First-principles data

MgCd3Zn2Se6 (space group P3m1, trigonal), (11-20) plane strained biaxially by +1.6% / PET-OMat-S (machine-learned potential) (remark: without LO-TO splitting) / highest phonon wavenumber at q = 0 (without LO–TO splitting) 286 cm⁻¹